Computed values

According to PBEsol+DMFT, the (001) face of Co$_{2}$Ni$_{3}$Al$_{2}$ (C2/m) (film thickness 11.2 Å) has a largest persistent d-electron local moment in the paramagnet of 1.482 Bohr magnetons, a max. instantaneous d moment of 1.772 Bohr magnetons and a quasiparticle mass renormalization of 3.947. According to RPA@r2SCAN, ZnCu3S4 (P-43m) (remark: doubtful: it includes the strain energy of another functional's geometry) has a ΔE$_{mix}$ vs. F-43m ZnS and F-43m CuS of 49.35 meV/atom. At the DFT (LDA) level, the (11-20) surface of Zr3MoAl2N2 (P3m1) (6.4 Å film) shows a mean density of states in a window of roughly ±0.2 eV centred on E$_{F}$ of 0.670 states/eV per atom. According to DFT-PBEsol, a selenium atom occupying a phosphorus lattice site (site 2 of 6) in WMo$_{3}$P$_{6}$As$_{2}$ (Cm) (on 1 of 18 sublattice sites) has a mean density of states in a window of roughly ±0.4 eV centred on E$_{F}$ of 0.198 states/eV per atom. At the DFT-PBEsol level, a silicon atom occupying a germanium lattice site in LaTaGe (P4/nmm) (on 1 of 8 sublattice sites) shows a substitution energy E$_{sub}$ of 0.01 eV. According to DFT-PBEsol, the (110) face of HfPdAgAl (F-43m) (film thickness 11.4 Å) has an E$_{surf}$ of 1.59 J/m2. Measurements on undoped Al2O3 (θ, C2/m) find a band gap of 7.4 eV. At the DFT (LDA) level, a germanium atom occupying an oxygen lattice site (site 2 of 3) in theta-alumina (on 1 of 36 sublattice sites) shows a calculated largest energy gap near the Fermi level of 1.825 eV and a calculated energy separation between the highest filled and lowest empty states of 0.262 eV. At the DFT-r2SCAN level, a zinc atom occupying an indium lattice site in wolframite indium niobate (on 1 of 4 sublattice sites) shows a cell length a of 4.818 angstrom, a lattice parameter b of 5.803 angstrom, a c lattice constant of 5.120 angstrom, a ⟨d$_{NN}$⟩ (dopant site, 6-fold coordination) of 2.124 angstrom and a ΔV$_{atom}$/V$_{atom}$ of -1.364 %.